Q: What does PBEsol ΔSCF on r2SCAN+rVV10 geometries give for a C atom (bonded to 2 H and C, and to Al of the surface) of intact adsorbed AlEt3 on pristine AlN(10-10) (θ = 1.08 nm⁻²) (remark: its lab check passed, but had no case like this; partly dissociated, with a bond stretched by over 18%; at best metastable, as a reacted form is lower)?
A: The C 1s BE (vs. E_vac of the adsorbate-free surface, one-point calibration to experiment) is 289.33 eV.

Task: estimate the r2SCAN ΔSCF on HSE06 geometries result for an added C atom (bonded to 1 H at 1.11 Å and 3 Si at 1.95 to 1.96 Å; 4.0 Å into the Si from the interface) at C on Si's site with added H (charge 0; spin moment 1 μB; 3.7 Å into the Si from the interface) in a stack of SiO2/Si(001) stack (remark: atoms' shifts narrowly missed their lab check; one small model of the interface; the mean of any spin-split line).
Answer: C 1s peak position in binding energy (zero at the Si VBM, one-point experimental calibration) 283.48 eV

Task: estimate the r2SCAN ΔSCF on r2SCAN+rVV10 geometries result for a C atom (bonded to H and 2 C, and to Ta of the surface; C-C 1.47 to 1.57 Å, C-surface Ta 2.28 Å) of intact adsorbed MgCp2 on structurally distorted (100)-oriented cubic TaN with a bare surface (θ = 0.65 nm⁻²) (remark: its lab check passed, but had no case like this; the thin slab distorts; the surface is metastable, as it has a lower form; partly dissociated, with a bond stretched by over 18%; the slab is probably too thin, so it may be 0.4 eV off).
Answer: EB(C 1s) (EF = 0, calibrated to one experimental line) 283.98 eV

Q: What does r2SCAN ΔSCF on r2SCAN+rVV10 geometries give for a C atom (in a molecule with no bond to the surface; bonded to N and 3 C; one of 2 alike) of intact adsorbed Mo(NtBu)2(NMe2)2 on α-cristobalite SiO2(101) with 4.9 single silanols per nm² (coverage 0.61 per nm²) (remark: its lab check passed, but had no case like this)?
A: The C 1s BE (vs. E_vac of the adsorbate-free surface, one-point calibration to experiment) is 291.53 eV.

Task: estimate the r2SCAN ΔSCF on r2SCAN+rVV10 geometries result for a C atom (bonded to O and 2 C, and to Ge of the surface) of intact adsorbed acetone on bare Ge(100), with buckled dimers (p(2×2)) (coverage 0.78 per nm²).
Answer: C 1s BE (vs. E_vac of the adsorbate-free surface, one-point calibration to experiment) 289.91 eV

Task: estimate the RPBE ΔSCF on r2SCAN+rVV10 geometries result for a C atom (in C2H6Al; bonded to 3 H and Al, and to Mo of the surface) of the adsorbed product of the step AlHMe2 → AlMe2* + H* on pristine Mo(110) (θ = 0.89 nm⁻²) (remark: its lab check passed, but had no case like this; the product may have lower forms).
Answer: EB(C 1s) (EF = 0, calibrated to one experimental line) 283.43 eV

Q: What does PBEsol ΔSCF on r2SCAN+rVV10 geometries give for a C atom (bonded to 3 H and N; C-N 1.42 Å) of intact adsorbed Ta(NMe2)5 on (-111)-oriented monoclinic ZrO2 after surface hydroxylation (4.5 × 10¹⁴ OH/cm² in bridging sites) (θ = 0.75 nm⁻²) (remark: its lab check passed, but had no case like this; at best metastable, as a reacted form is lower; a bond of the surface opens)?
A: The C 1s BE (vs. E_vac of the adsorbate-free surface, one-point calibration to experiment) is 289.72 eV.

Q: What does r2SCAN ΔSCF on r2SCAN+rVV10 geometries give for a C atom (in C8H24N4Ta; bonded to 3 H and N; one of 8 alike) of the adsorbed product of the step O-H* + Ta(NMe2)5 → O-Ta(NMe2)4* + HNMe2 on β-phase Ga2O3 (010) facet with a hydroxyl layer of 5.8 terminally bound and 5.8 bridge-bonded OH per nm² (θ = 0.73 nm⁻²) (remark: its lab check passed, but had no case like this; the product may have lower forms)?
A: The C 1s BE (vs. E_vac of the adsorbate-free surface, one-point calibration to experiment) is 290.19 eV.